Compound & Case & Theory & Remark & Result \\
\hline
thermal ALD of ZrSi$_{2}$ from the precursor ZrI$_{4}$ and the co-reactant SiH$_{4}$ on Si-terminated ZrSi$_{2}$(021) (axes c < a < b) & doses: 10 Pa for 2 s then 100 Pa for 10 s, with 5 s purges & a mean-field microkinetic model on optB88-vdW//rev-vdW-DF2 (worse than guessing on published processes) & this model missed its lab check; some by-products' volatility is assumed; no growth of ZrSi2; that may be false, as this functional puts deposition too far uphill & net areal density of Si atoms added per cycle at 100 °C 0.00 atoms/nm²; net areal density of Zr atoms added per cycle at 100 °C 0.00 atoms/nm²; net areal density of Si atoms added per cycle at 200 °C 0.00 atoms/nm²; net areal density of Zr atoms added per cycle at 200 °C 0.00 atoms/nm² \\
thermal ALD of TiSi2 on Si-terminated C54-TiSi2(111) from Ti(N(CH3)2)4, then SiH4, then H2 & doses: 10 Pa for 2 s then 100 Pa for 10 s then 100 Pa for 10 s, with 5 s purges & a mean-field microkinetic model on rev-vdW-DF2 (worse than guessing on published processes) & this model missed its lab check; growth from the precursor alone may be false; the model has no sink for the precursor's carbon, so any that stays limits growth; saturation is unsure, as dense layers rebuild the surface; no growth of TiSi2, with solid SiC favoured; that may be false, as this functional puts deposition too far uphill; the precursor alone deposits more if its residues can form a compound & net areal density of Si atoms added per cycle at 300 °C 0.0053 atoms/nm²; net areal density of Si atoms added per cycle at 400 °C 0.032 atoms/nm²; net areal density of Ti atoms added per cycle at 400 °C 0.016 atoms/nm² \\